DFT results

According to B2GP-PLYP-D3(BJ)//ωB97X-D3(BJ), the gas-phase dissociation TaF4(OSiMe3) → TaF3(OSiMe3) + F (remark: not checked against measurements) has a bond dissociation energy at 0 K of 6.17 eV.
According to DD-PBE0 on HSE06 geometries, the point defect N_Ga in gallium mononitride (charge -1, spin 1/2, about Cs symmetry, nucleus: Ga with 4 N at 1.86 to 1.97 Å, 3.45 Å from the atom with the most spin) (remark: the isotropic part lacks core polarization) has an isotropic ⁶⁹Ga hyperfine coupling a of -9.22 MHz and an axial ⁶⁹Ga hyperfine coupling b (A∥ = a + 2b) of 0.50 MHz.
At the harmonic transition-state theory on RPBE//rev-vdW-DF2 level, Si3H8(ads) → SiH3SiHSiH3(ads) + H(ads) on TiSi2(111) (C54 phase, Si termination, Si precoverage 8.8 nm⁻²) (periodic surface cell of 1.36 square nanometres) shows a log10 of the backward rate constant in s⁻¹ (300 °C, per site at unit coverages) of -0.3 and a log10 of the reaction probability per collision from the gas (300 °C) of -15.1.
At the DLPNO-CCSD(T)/CBS//B3LYP-D4 plus ωB97M-V/SMD solvation level, the aqueous reaction HF + H9FN6Si4 (SMILES F[Si]12N[SiH]3N[SiH](N[SiH](N3)N1)N2) → H10F2N6Si4 (SMILES N[SiH]1N[SiH]2N[SiH](N1)N[Si](F)(F)N2) (undissociated molecules at 1 mol/L in pure water, no explicit solvent) (remark: checked against only a few measurements; the continuum hydrates HF too weakly) shows a Gibbs energy of reaction at 25 °C of -135.7 kJ/mol.
At the r2SCAN+rVV10 level, a surface Mo atom (bonded to 10 Mo, and to S of the adsorbate; level with the adsorbate-free surface's top heavy atom; one of 2 alike) beside intact adsorbed PhSH on bare Mo(110) (coverage 0.89 per nm²) (remark: at best metastable, as a reacted form is lower) shows a shortest bond length Mo-Mo of 2.63 Å, a longest bond length Mo-Mo of 3.18 Å and a bond length Mo-S (to the adsorbate) of 2.43 Å.
At the optB88-vdW//rev-vdW-DF2 level, conversion of the ring species cyclo[CCH(O)CH2CH2CHCH]* to cyclo[CCH(O)CH2CHCHCH]* with release of H* onto Ru(10-11) (remark: not checked against measurements) shows a reaction energy (each species adsorbed separately) of -0.39 eV.
According to r²SCAN, W on Mg's site in rutile MgF2 [P42/mnm] has a Bader charge of the W atom (defect charge +4) of 3.55 e, a Bader charge of the W atom (defect charge +3) of 3.16 e, a Bader charge of the W atom (defect charge +2) of 2.71 e, a Bader charge of the W atom (defect charge +1) of 2.19 e, a Bader charge of the W atom (defect charge 0) of 1.56 e and a Bader charge of the W atom (defect charge -2) of 0.20 e.
According to LAK on r2SCAN geometries, an O atom (bonded to 2 In and 2 Zn; 3.87 Å from the defect) at an O vacancy holding one H (charge +1; as H on metal; the missing O was bonded to 3 In and 1 Zn; nearest metals Zn at 2.2 Å, In at 2.2 Å, In at 2.3 Å, In at 2.3 Å and Zn at 3.4 Å) in amorphous In-Zn oxide (In:Zn = 2:1) (remark: such values missed their lab check; a learned potential made the glass) has a quadrupole coupling C_Q of ¹⁷O of 1.81 MHz.
According to r2SCAN+rVV10, octafluorocyclobutane adsorbed on bare TiN(100) (molecular adsorption, coverage 0.86 nm⁻²) (remark: at best metastable, as a reacted form is lower in r2SCAN+rVV10) has a net Bader charge on the adsorbate of -0.09 e and a work function change on adsorption of -0.17 eV.
According to PBEsol ΔSCF on r2SCAN+rVV10 geometries, an O atom (bonded to C and Hf, and to Si of the surface) of intact adsorbed Hf(OMe)4 on amorphous SiO2 with a surface OH density of 4.1 nm⁻² (θ = 0.69 nm⁻²) (remark: not checked against measurements; one small patch, and a learned potential made the glass; the surface is metastable, as it has a lower form) has a core-level O 1s binding-energy shift (relative to O bonded to C and Hf in gaseous Hf(OMe)4) of 1.09 eV.
At the r²SCAN level, ordered Zn-for-Ga substitution (1 per 8 Ga sites) in gallium monoarsenide [F-43m, no. 216] (cell formula Ga7ZnAs8, SG F-43m, charge 0, tensile axis [111], other σij = 0) shows a true tensile stress (at 1% tensile strain) of 1.13 GPa, a true tensile stress (at 2.5% tensile strain) of 2.83 GPa, a true tensile stress (at 5% tensile strain) of 5.55 GPa, a true tensile stress (at 7.5% tensile strain) of 8.12 GPa, a true tensile stress (at 10% tensile strain) of 10.4 GPa and a true tensile stress (at 12.5% tensile strain) of 12.2 GPa.
At the r2SCAN-D4//ωB97X-D3(BJ) level, the gas-phase dissociation SiH2(NCMe) → SiH2 + MeCN (NCMe: acetonitrile) (remark: not checked against measurements) shows a bond dissociation energy at 0 K of 1.15 eV.
According to r2SCAN+rVV10, the reaction HCl(g) → HCl(surface, split or whole) on hydroxylated monoclinic HfO2(-111), with 2.3 terminal OH and 2.3 bridging OH per nm², after adsorbing 1.5 HCl per nm² (1.31 nm² cell) (remark: not checked against measurements) has a mean reaction energy (from zero up to this coverage) of -1.90 eV and a mean reaction energy (from 0.8 per nm² up to this coverage) of -1.87 eV.
At the ωB97M-V//ωB97X-D3(BJ) level, gaseous TaF4(NHMe) (name: tetrafluoro(methylamido)tantalum) (remark: not checked against measurements) shows a vertical ionization energy of 10.40 eV, an adiabatic ionization energy of 9.30 eV, a vertical electron affinity of 0.31 eV, an adiabatic electron affinity of 0.80 eV and an anion vertical detachment energy of 1.50 eV.
At the ωB97M-V/C-PCM//B3LYP-D4 with no outer waters and a literature proton hydration energy level, the deprotonation of [Zr(H3SiO4)(OH)3(H2O)2] to [Zr(H3SiO4)(OH)4(H2O)]⁻ and H⁺ in aqueous solution (ligand, in any protonation state: silicate) (remark: the same calculation in ωB97M-V/SMD missed its lab check) shows a pKa at 25 °C of 7.7.
According to ωB97M-V//ωB97X-D3(BJ), the gas-phase ion-pair formation e⁻ + Si(iBu)Cl3 → SiCl3⁻ + iBu⁺ (rearranged) + e⁻ (remark: not checked against measurements) has a thermochemical threshold energy at 0 K of 7.29 eV.
According to r²SCAN, an O atom (bonded to 1 In and 2 Ga; 2.45 Å from the defect) at interstitial H (charge -1; as H on metal; nearest metals In at 1.7 Å, Ga at 2.5 Å, Ga at 2.6 Å, Zn at 3.2 Å and Ga at 3.3 Å) in amorphous In-Ga-Zn oxide (In:Ga:Zn = 2:2:1) (remark: not checked against measurements; a learned potential made the glass; usually not the lowest form at this charge; includes a lasting rearrangement of the glass; without the cell's charged background, about 0.2 eV higher per unit of positive charge; with the core hole its sign may differ) has an initial-state O 1s binding-energy shift (relative to its element's mean in the defect-free film) of 0.17 eV and an initial-state O 1s binding-energy shift (relative to the same atom without the defect) of -0.02 eV.
At the ωB97M-V//ωB97X-D3(BJ) level, gaseous Hf(OMe)4(CO) (name: carbonyltetramethoxohafnium) shows a C 2p share of the extra electron's orbital in the relaxed anion of 52 %, a O 2p share of the extra electron's orbital in the relaxed anion of 27 %, a Hf 5d share of the extra electron's orbital in the relaxed anion of 15 %, a share of the extra electron's orbital in the relaxed anion that lies outside the free atoms' occupied shells of 5 % and a root-mean-square radius of the extra electron's orbital in the relaxed anion of 1.7 Å.
According to ωB97M-V//r2SCAN+rVV10, the etch step (*N)2(*NH)SiF + HCOOH(g) → (*N)2SiF(OCHO)···*NH2 (HCOOH adding across the Si-N back bond (to *NH)) on β-Si3N4(0001) with surface densities of 6.0 NH2/nm² and 6.0 NH/nm² (in-plane supercell area: 1.50 nm2) (remark: r2SCAN+rVV10 missed its lab check on barriers; a lower path may exist) has an activation barrier (from the adsorbed state) of 1.10 eV, a transition-state energy (relative to the separated reactants) of 0.48 eV and a reverse barrier (from an intermediate) of 0.13 eV.
At the ωB97M-V/SMD//B3LYP-D4 level, aqueous hydrolysis of the silicon–nitrogen bond by H2O in silicon nitride modeled as the Si(NH2)2(OH)-N(SiH3)2 cluster (+3 explicit H2O, pure H2O, associative) (remark: this method missed its lab check; the change with temperature is unreliable; probably overstates the barrier, as another protonated group would leave first; ωB97M-V's Si-N barriers are far below those from measured etch rates) shows a Gibbs energy barrier at 80 °C (largest rise from the reactants or any minimum reached first, even off the path) of 76.5 kJ/mol, a log10 of the Eyring rate per bond in s⁻¹ (80 °C, in pure water) of 1.5, a Gibbs energy barrier at 160 °C (largest rise from the reactants or any minimum reached first, even off the path) of 85.0 kJ/mol and a log10 of the Eyring rate per bond in s⁻¹ (160 °C, in pure water) of 2.7.
At the CCSD(T)//ωB97X-D3(BJ) level, the reaction Ir(NO)(g) + e⁻ → Ir⁻(g) + NO⁺(g) + e⁻ (remark: not checked against measurements; some of this molecule's thresholds have a large triples correction; includes a large, rough spin-orbit shift) shows a thermochemical threshold energy at 0 K of 10.47 eV.
According to B2GP-PLYP-D3(BJ)//ωB97X-D3(BJ), dissociative electron ionisation of an isolated Ga(OH)3 molecule into Ga(OH)2⁺, neutral OH and 2 outgoing electrons (remark: not checked against measurements) has a thermochemical threshold energy at 0 K of 12.09 eV.
According to optB86b-vdW on r2SCAN geometries, Si in solid solution in rhenium [P6_3/mmc, no. 194] (remark: the same calculation in r2SCAN missed its lab check on differences between solutes) has an equilibrium activation energy of diffusion by vacancies, from its most stable site of 4.53 eV.
According to ωB97M-V/SMD//B3LYP-D4, the second intermediate in the aqueous cleavage of the Si-N bond of Si(OH)3-NHCH3 (a cluster model of SiCN) by water (helped by H3PO4) (3 further explicit waters, etchant at 1 mol/L, associative path; at this point: adduct) has a Si-N Wiberg bond order (bond to the leaving group) of 0.42, an intrinsic atomic orbital charge on the central Si of 1.85 e and an intrinsic atomic orbital charge on the leaving N of -0.61 e.
According to harmonic transition-state theory on rev-vdW-DF2, the surface reaction CHNH2_ads → NH2_ads + CH_ads on TaSi2(10-12), Si termination (remark: this method missed its lab check on barriers; the surface itself rearranges) has a log10 of the forward rate constant in s⁻¹ (200 °C) of 3.7, a log10 of the forward rate constant in s⁻¹ (300 °C) of 5.4 and a log10 of the forward rate constant in s⁻¹ (400 °C) of 6.6.
At the RPBE on r2SCAN+rVV10 geometries level, a short-circuited TiN(111)/Al0.67Sc0.33N(0001)/TiN(111) capacitor with a wurtzite film and Ti-terminated electrodes (8 cation planes thick, ordered alloy with zigzag chains of the rarer cation, at +1% biaxial strain, rock-salt TiN strained to fit the film, abrupt single-domain model) (remark: the same calculation in r2SCAN+rVV10 missed its lab check; includes any change in the interface's bonding) shows a change in the electron barrier on polarization switching (pointing away from the electrode minus toward it) of -0.97 eV.
According to ωB97X-D3(BJ), gaseous WCl2Br2 (name: dibromodichlorotungsten) has a Hirshfeld charge on the W atom of 0.42 e, a Hirshfeld charge on each Cl atom of -0.12 e, a Hirshfeld charge on each Br atom of -0.09 e, a Hirshfeld spin population on the W atom of 1.49, a Hirshfeld spin population on each Cl atom of 0.12 and a Hirshfeld spin population on each Br atom of 0.13.
According to HSE06 on r2SCAN+rVV10 geometries, the H-MoSTe/WSe2 heterobilayer with AbA BaB stacking (top layer Te-Mo-S from the bottom up) (stacking written from the bottom layer up, anion sites capitalized, lattice mismatch fully accommodated by strain) (remark: not checked against measurements) has a calculated band gap of 1.24 eV.
According to ωB97M-V//ωB97X-D3(BJ), gaseous GaH3(NHMe2) (name: (dimethylamine)trihydridogallium) has a H 1s share of the orbital emptied by vertical ionization of 67 %, a Ga 4p share of the orbital emptied by vertical ionization of 28 %, a share of the orbital emptied by vertical ionization that lies outside the free atoms' occupied shells of 4 % and a root-mean-square radius of the orbital emptied by vertical ionization of 1.7 Å.
According to rev-vdW-DF2, the transition state for diffusion of N into the Si-terminated MnP-type RhSi(011) surface (axes b < a < c, 1.3 N atoms/nm², between its most stable site on the surface and that up to 2.15 Å deep) has a height of N above the clean surface's top atoms of -0.95 Å, a distance from N to the nearest Si of 1.71 Å, a distance from N to the nearest Rh of 2.07 Å and a Bader charge of N of -1.89 e.
At the ωB97M-V/SMD//B3LYP-D4 level, the first transition state in the aqueous cleavage of the Zr-N bond of ZrF3-NHZr(OH)3 (a cluster model of the oxidised surface of a nitride of Zr) by HF with H3O⁺ (3 further explicit waters, etchant at 1 mol/L, its parts already together, a path on which the metal first binds the new group; at this point: Zr-F forms) shows a Zr-N Wiberg bond order (bond to the leaving group) of 0.48, an intrinsic atomic orbital charge on the central Zr of 1.90 e, an intrinsic atomic orbital charge on the leaving N of -0.96 e and a Zr-F Wiberg bond order (forming bond) of 0.06.
At the r2SCAN+rVV10 level, orthorhombic Pca2_1 ZrO2 with Y and Ce on 6.25% and 3.12% of the cation sites and compensating V_O on 1.56% of the O sites (fully relaxed Zr29Y2CeO63 supercell, one special quasi-random structure) (remark: not checked against measurements) shows a Hill bulk modulus of 206 GPa and a Hill shear modulus of 98 GPa.